| crystal | system | method | remark | result |
|---|---|---|---|---|
| one Ti atom on free-standing pristine monolayer 1T-ZrS2 | where it lands, in a periodic sheet of 48 atoms | r2SCAN+rVV10 | - | highest occupied level relative to vacuum on the atom side -4.94 eV; energy of the lowest unoccupied state referenced to the atom-side vacuum level -4.77 eV |
| amorphous InGaZnO4 quenched at 3 K/ps | In atom (with a share of the trapped electrons; neighbours O at 2.09, 2.20, 2.37 and 2.59 Å; nearest metal Ga at 2.75 Å; 2.71 Å from the defect) at interstitial H (charge -1; as a hydroxyl; nearest metals Zn at 2.2 Å, In at 2.6 Å, Ga at 2.6 Å, In at 2.7 Å and In at 2.8 Å) | HSE06 ΔSCF on r2SCAN geometries | not checked against measurements; a learned potential made the glass; metals trap two of the electrons, and in HSE06 such forms are almost never as stable as charge +1; includes a lasting rearrangement of the glass; without the cell's charged background, about 0.2 eV higher per unit of positive charge | In 3d core-level shift (CLS) from the mean In binding energy in the pristine film -0.48 eV |